{"compound": "Cs2Ce2PuSe6", "space_group": "C2/m", "method": "r²SCAN+rVV10", "Cs 5p orbital occupancy per atom": 6.0, "centroid of the occupied Cs 5p PDOS (EF = 0) [eV]": -8.80, "Ce 5d orbital occupancy per atom": 1.9, "Ce 4f orbital occupancy per atom": 1.1, "centroid of the occupied Ce 4f PDOS (EF = 0) [eV]": -0.55, "Pu 6d orbital occupancy per atom": 2.1}
{"compound": "CuAg₂Cl₆", "space_group": "#14", "method": "r²SCAN+U+rVV10", "Ag 4d orbital occupancy per atom": 9.5, "centroid of the occupied Ag 4d PDOS (EF = 0) [eV]": -3.48, "Cu 3d orbital occupancy per atom": 9.3, "centroid of the occupied Cu 3d PDOS (EF = 0) [eV]": -3.85, "Cl 3p orbital occupancy per atom": 5.5, "centroid of the occupied Cl 3p PDOS (EF = 0) [eV]": -2.64}
{"compound": "GaGeS₃", "space_group": "#12", "method": "r²SCAN+rVV10", "S 3p orbital occupancy per atom": 4.5, "DOS-weighted average of E − E_VBM over occupied S 3p states [eV]": -2.98}
{"compound": "SrSi₆", "space_group": "#63", "method": "r2SCAN", "Si 3p orbital occupancy per atom": 2.9, "centroid of the occupied Si 3p PDOS (EF = 0) [eV]": -4.51}
{"compound": "Cs3TlCa2Br9", "space_group": "P-3m1", "method": "r²SCAN+rVV10", "Cs 5p orbital occupancy per atom": 6.0, "DOS-weighted average of E − E_VBM over occupied Cs 5p states [eV]": -7.85, "Tl 6s orbital occupancy per atom": 1.5, "DOS-weighted average of E − E_VBM over occupied Tl 6s states [eV]": -4.77, "Tl 6p orbital occupancy per atom": 1.2, "Br 4p orbital occupancy per atom": 5.7}
{"compound": "RuCsH₂F₈", "space_group": "#12", "method": "r2SCAN", "Cs 5p orbital occupancy per atom": 6.0, "DOS-weighted average of E − E_VBM over occupied Cs 5p states [eV]": -4.93, "Ru 4d orbital occupancy per atom": 5.2, "DOS-weighted average of E − E_VBM over occupied Ru 4d states [eV]": -4.15, "H 1s orbital occupancy per atom": 0.2, "DOS-weighted average of E − E_VBM over occupied H 1s states [eV]": -6.34}
{"compound": "Sc₃GeSe₂", "space_group": "#71", "method": "r2SCAN", "Se 4p orbital occupancy per atom": 4.8, "centroid of the occupied Se 4p PDOS (EF = 0) [eV]": -4.88}
{"compound": "Bi₆SrBa₃Se₁₃", "space_group": "#11", "method": "r²SCAN+rVV10", "Ba 5p orbital occupancy per atom": 6.0, "DOS-weighted average of E − E_VBM over occupied Ba 5p states [eV]": -12.62, "Bi 6s orbital occupancy per atom": 2.0, "DOS-weighted average of E − E_VBM over occupied Bi 6s states [eV]": -10.35, "Bi 6p orbital occupancy per atom": 2.3, "Se 4p orbital occupancy per atom": 4.8}
{"compound": "GaPtSi", "space_group": "#216", "method": "r2SCAN", "Si 3p orbital occupancy per atom": 2.6, "centroid of the occupied Si 3p PDOS (EF = 0) [eV]": -4.14}
{"compound": "IrAg₃O₄", "space_group": "#91", "method": "r2SCAN", "Ag 4d orbital occupancy per atom": 9.8, "DOS-weighted average of E − E_VBM over occupied Ag 4d states [eV]": -3.04, "Ir 5d orbital occupancy per atom": 6.4, "DOS-weighted average of E − E_VBM over occupied Ir 5d states [eV]": -4.08, "O 2p orbital occupancy per atom": 4.9, "DOS-weighted average of E − E_VBM over occupied O 2p states [eV]": -4.26}
{"compound": "ScZr3Al2", "space_group": "Pnma", "method": "r2SCAN", "Sc 3d orbital occupancy per atom": 1.8, "centroid of the occupied Sc 3d PDOS (EF = 0) [eV]": -1.21, "Zr 4d orbital occupancy per atom": 3.1, "centroid of the occupied Zr 4d PDOS (EF = 0) [eV]": -1.41, "Al 3p orbital occupancy per atom": 2.3, "centroid of the occupied Al 3p PDOS (EF = 0) [eV]": -2.29}
{"compound": "Al₂AgY₅", "space_group": "#140", "method": "r2SCAN", "Y 4d orbital occupancy per atom": 2.0, "centroid of the occupied Y 4d PDOS (EF = 0) [eV]": -1.34, "Ag 4d orbital occupancy per atom": 9.7, "centroid of the occupied Ag 4d PDOS (EF = 0) [eV]": -4.99, "Al 3p orbital occupancy per atom": 2.5, "centroid of the occupied Al 3p PDOS (EF = 0) [eV]": -1.71}
{"compound": "Sn₂Ti₆N", "space_group": "#225", "method": "r2SCAN", "N 2p orbital occupancy per atom": 4.2, "centroid of the occupied N 2p PDOS (EF = 0) [eV]": -5.33}
{"compound": "MgMnV(PO4)2F2", "space_group": "P-1", "method": "r²SCAN+U", "Mn 3d orbital occupancy per atom": 5.1, "DOS-weighted average of E − E_VBM over occupied Mn 3d states [eV]": -2.68, "V 3d orbital occupancy per atom": 2.8, "DOS-weighted average of E − E_VBM over occupied V 3d states [eV]": -4.32, "P 3p orbital occupancy per atom": 1.0, "DOS-weighted average of E − E_VBM over occupied P 3p states [eV]": -6.65}
{"compound": "MgY₆S₈", "space_group": "#225", "method": "r2SCAN", "Y 4d orbital occupancy per atom": 2.1, "S 3p orbital occupancy per atom": 4.8, "centroid of the occupied S 3p PDOS (EF = 0) [eV]": -4.95}
{"compound": "Sr₂Se₃O₈", "space_group": "#2", "method": "r2SCAN", "Se 4p orbital occupancy per atom": 2.1, "DOS-weighted average of E − E_VBM over occupied Se 4p states [eV]": -4.53, "O 2p orbital occupancy per atom": 5.0, "DOS-weighted average of E − E_VBM over occupied O 2p states [eV]": -2.33}
{"compound": "Pt₂Pd₅Mo", "space_group": "#55", "method": "r2SCAN", "Mo 4d orbital occupancy per atom": 5.0, "centroid of the occupied Mo 4d PDOS (EF = 0) [eV]": -3.33, "Pd 4d orbital occupancy per atom": 9.2, "centroid of the occupied Pd 4d PDOS (EF = 0) [eV]": -2.98, "Pt 5d orbital occupancy per atom": 8.9, "centroid of the occupied Pt 5d PDOS (EF = 0) [eV]": -3.47}
{"compound": "PtPdSr₆", "space_group": "#38", "method": "r²SCAN+rVV10", "Pd 4d orbital occupancy per atom": 9.7, "centroid of the occupied Pd 4d PDOS (EF = 0) [eV]": -2.83, "Pt 5d orbital occupancy per atom": 9.6, "centroid of the occupied Pt 5d PDOS (EF = 0) [eV]": -2.92}
{"compound": "Fe₂BaNaF₉", "space_group": "#14", "method": "r²SCAN+U", "Ba 5p orbital occupancy per atom": 6.0, "DOS-weighted average of E − E_VBM over occupied Ba 5p states [eV]": -8.86, "Fe 3d orbital occupancy per atom": 5.5, "DOS-weighted average of E − E_VBM over occupied Fe 3d states [eV]": -4.93, "F 2p orbital occupancy per atom": 5.7, "DOS-weighted average of E − E_VBM over occupied F 2p states [eV]": -2.06}
{"compound": "tetragonal perovskite MnKF₃", "space_group": "#140", "method": "r²SCAN+U", "K 3p orbital occupancy per atom": 6.0, "DOS-weighted average of E − E_VBM over occupied K 3p states [eV]": -12.39, "Mn 3d orbital occupancy per atom": 5.2, "DOS-weighted average of E − E_VBM over occupied Mn 3d states [eV]": -1.56, "F 2p orbital occupancy per atom": 5.8, "DOS-weighted average of E − E_VBM over occupied F 2p states [eV]": -4.11}
{"compound": "Au₄AgGe", "space_group": "#38", "method": "r2SCAN", "Ge 4p orbital occupancy per atom": 2.7, "centroid of the occupied Ge 4p PDOS (EF = 0) [eV]": -4.24}
{"compound": "CdCa₄F₁₀", "space_group": "#166", "method": "r2SCAN", "Cd 4d orbital occupancy per atom": 10, "DOS-weighted average of E − E_VBM over occupied Cd 4d states [eV]": -4.43, "F 2p orbital occupancy per atom": 5.8, "DOS-weighted average of E − E_VBM over occupied F 2p states [eV]": -1.38}
{"compound": "Zn₂Rb₂Te₃", "space_group": "#12", "method": "r²SCAN+rVV10", "Rb 4p orbital occupancy per atom": 6.0, "DOS-weighted average of E − E_VBM over occupied Rb 4p states [eV]": -11.66, "Zn 3d orbital occupancy per atom": 10, "DOS-weighted average of E − E_VBM over occupied Zn 3d states [eV]": -7.53, "Te 5s orbital occupancy per atom": 1.9, "DOS-weighted average of E − E_VBM over occupied Te 5s states [eV]": -11.07}
{"compound": "CuY₂Ge₆", "space_group": "#38", "method": "r2SCAN", "Ge 4p orbital occupancy per atom": 2.7, "centroid of the occupied Ge 4p PDOS (EF = 0) [eV]": -3.54}
{"compound": "Li₂RbSbS₄", "space_group": "#121", "method": "r²SCAN+rVV10", "Rb 4p orbital occupancy per atom": 6.0, "DOS-weighted average of E − E_VBM over occupied Rb 4p states [eV]": -9.09, "Sb 5s orbital occupancy per atom": 1.3, "DOS-weighted average of E − E_VBM over occupied Sb 5s states [eV]": -10.12, "Sb 5p orbital occupancy per atom": 2.5, "S 3p orbital occupancy per atom": 4.9}
{"compound": "InAg₃Mg₂", "space_group": "#65", "method": "r2SCAN", "Ag 4d orbital occupancy per atom": 9.8, "centroid of the occupied Ag 4d PDOS (EF = 0) [eV]": -5.51, "In 5s orbital occupancy per atom": 1.4, "centroid of the occupied In 5s PDOS (EF = 0) [eV]": -5.96, "In 5p orbital occupancy per atom": 2.9, "centroid of the occupied In 5p PDOS (EF = 0) [eV]": -3.23}
{"compound": "Ca2Pt2Si", "space_group": "Fdd2", "method": "r2SCAN", "Pt 5d orbital occupancy per atom": 9.2, "centroid of the occupied Pt 5d PDOS (EF = 0) [eV]": -3.84, "Si 3p orbital occupancy per atom": 3.4, "centroid of the occupied Si 3p PDOS (EF = 0) [eV]": -3.63}
{"compound": "LaCaSr₂", "space_group": "#99", "method": "r2SCAN", "La 5d orbital occupancy per atom": 2.5, "centroid of the occupied La 5d PDOS (EF = 0) [eV]": -0.73, "La 4f orbital occupancy per atom": 0.1, "centroid of the occupied La 4f PDOS (EF = 0) [eV]": -0.43}
{"compound": "Y2Ni5Pt5", "space_group": "Pmmm", "method": "r2SCAN", "Y 4d orbital occupancy per atom": 2.0, "centroid of the occupied Y 4d PDOS (EF = 0) [eV]": -3.09, "Ni 3d orbital occupancy per atom": 8.8, "centroid of the occupied Ni 3d PDOS (EF = 0) [eV]": -1.81, "Pt 5d orbital occupancy per atom": 9.0, "centroid of the occupied Pt 5d PDOS (EF = 0) [eV]": -3.48}
{"compound": "C10H10BrNO3S", "space_group": "P-1", "method": "r²SCAN+rVV10", "N 2p orbital occupancy per atom": 3.6, "DOS-weighted average of E − E_VBM over occupied N 2p states [eV]": -5.27, "S 3p orbital occupancy per atom": 1.5, "DOS-weighted average of E − E_VBM over occupied S 3p states [eV]": -7.45, "Br 4p orbital occupancy per atom": 5.0, "DOS-weighted average of E − E_VBM over occupied Br 4p states [eV]": -2.48}
{"compound": "La2CuGe3", "space_group": "Fmmm", "method": "r2SCAN", "La 5d orbital occupancy per atom": 2.2, "centroid of the occupied La 5d PDOS (EF = 0) [eV]": -2.25, "La 4f orbital occupancy per atom": 0.1, "centroid of the occupied La 4f PDOS (EF = 0) [eV]": -1.98, "Cu 3d orbital occupancy per atom": 9.7, "centroid of the occupied Cu 3d PDOS (EF = 0) [eV]": -3.62}
{"compound": "Pt₃B", "space_group": "#17", "method": "r2SCAN", "Pt 5d orbital occupancy per atom": 8.9, "centroid of the occupied Pt 5d PDOS (EF = 0) [eV]": -3.53, "B 2p orbital occupancy per atom": 2.5, "centroid of the occupied B 2p PDOS (EF = 0) [eV]": -5.43}